Calculated properties

## LaAl (#63), r2SCAN structure, axes c < b < a
DFT-PBEsol results
ballistic conductance per area (across the (111) plane): 0.246 ×10¹⁵ S/m²

## the aqueous equilibrium [VO(O2)2(H2O)]⁻ ⇌ [VO(O2)2(OH)]²⁻ + H⁺, ligand, in any protonation state: peroxide
LC-ωPBE-D3(BJ)/SMD//B3LYP-D4 with no outer waters and a literature proton hydration energy results
remark: the same calculation in ωB97M-V/SMD missed its lab check; the method's mean absolute error on like measurements is 4.1 log units
pKa at 25 °C: 10.5

## LuCuSn (#186), r2SCAN structure
DFT (r2SCAN) results
mean Fermi velocity: 6.47 ×10⁵ m/s

## polar orthorhombic (Pca21) Hf0.5Zr0.5O2 with Ca on 3.12% of the cation sites and compensating vacancies on 1.56% of the O sites, stress-free, one quasi-random Zr16Hf15CaO63 cell, uniform polarization reversal with oxygen crossing the cation planes, through Pbcm
DFT (LDA) results
remark: not checked against measurements
switching barrier: 149.7 meV per formula unit
energy of the reversed state relative to the start, with the dopants left in place: 0.6 meV per formula unit
spontaneous polarization (half the charge switched along c): 65.8 μC/cm²

## isolated neutral Sn–Os diatomic system, lowest electronic state found, spin-unrestricted
scalar-relativistic r2SCAN results
remark: spin-contaminated, so the true ground state's may differ
net number of unpaired spins (0.45 Å apart): 0.00
net number of unpaired spins (0.5 Å apart): 2

## a-HfO2 slab with 6.7 surface OH per nm², reaction [C4H9S]* + Hf(OtBu)4 → OtBu* + [C4H9S]Hf(OtBu)3 (Hf(OtBu)4 = tetrakis(tert-butoxo)hafnium) at a full inhibitor layer of butanethiol (bound by BuSH + OH* → C4H9S* + H2O; 3.3 per nm²), less one molecule per cell,, 1.19 nm² cell
ωB97M-V//r2SCAN+rVV10 results
remark: not checked against measurements; in the adsorbed product the ligand only bridges to the surface; one patch of a glass that a learned potential made
reaction energy (from the separated reactants to the adsorbed products): -0.42 eV

## monoclinic ZrO2 (P21/c), F on O's site next to interstitial H, charge +1, spin 1/2, on the O site with 3 Zr at a mean 2.09 Å, about C1 symmetry, nucleus: Zr with 7 O at 2.05 to 2.25 Å, 3.34 Å from the atom with the most spin
hybrid DFT (HSE06) results
remark: hardly checked against measurements for such a metal; this charge is never the stable one; much of the isotropic part may be the PAW potential's error; the isotropic part is numerically unsure by about 3 MHz; the orbital term is left out, and may be large; the isotropic part lacks core polarization
principal ⁹¹Zr hyperfine value (smallest in size): -6.14 MHz
principal ⁹¹Zr hyperfine value (middle in size): -8.89 MHz
principal ⁹¹Zr hyperfine value (largest in size): -9.09 MHz

## amorphous SiN:H network in which H makes up 20% of the atoms (Si44N62H26 cell), reaction Si-N + H2 → Si-H + H-N of one molecule with one Si-N bond, at one 1.71 Å bond picked as typical, with the attacked Si bonded to 4 N, and the leaving N to 3 Si at angles of 117° and 126° to the bond, with the molecule beside it, before it reacts
r2SCAN+rVV10 results
remark: the glass is a bond-switching model
distance from the attacked Si to the leaving N: 1.72 Å
distance from the attacked Si to the molecule's attacking H: 4.27 Å
distance from the molecule's attacking H to the transferred H: 0.75 Å
distance from the leaving N to the transferred H: 3.75 Å